Simulation summary

Task: estimate the r2SCAN+SOC result for TiK2O2Se (#15).
Answer: r2SCAN band gap with spin-orbit coupling 2.45 eV

Task: estimate the r²SCAN result for PtSmAs (#194).
Answer: 450 nm reflectance 40 %, 550 nm reflectance 45 %, 633 nm reflectance 45 % and 650 nm reflectance 46 %

Q: What does r²SCAN give for La5Ge2Bi (I4/mcm)?
A: The rigidity modulus is 26.3 GPa, the elastic modulus is 66.8 GPa, the Poisson's ratio ν is 0.27, the mass density is 6.83 g/cm3, the K is 47.7 GPa and the A^U is 0.15.

Task: estimate the r²SCAN result for Sc4COS2 (#10).
Answer: wavelength of the dip in R(λ) 600 nm and minimum reflectance of the dip 17 %

Q: What does r²SCAN give for U2N3H (C2/m)?
A: The magnetic polarization J is 0.31 T and the Fermi-level spin polarization is 100 %.

Task: estimate the r²SCAN result for AlPtSc2S (#129).
Answer: lightness in the CIE L*a*b* color space 71, colour parameter a* 4, CIELAB b* 5 and C* 6

Task: estimate the r²SCAN result for InIr2Mg2 (#71).
Answer: unscreened Drude plasma energy 3.98 eV, smallest eigenvalue of the unscreened plasma frequency tensor 2.55 eV, lowest plasmon excitation energy 15.12 eV, plasmonic quality factor −ε_1/ε_2 at 633 nm 0.07, percentage of solar radiation absorbed by an opaque slab 46 % and light transmittance τ_v of a 10 nm layer 27 %

Q: What does r²SCAN give for Au5Ga2Sb2 (P-1)?
A: The average volume per atom is 20.6 Å^3/atom.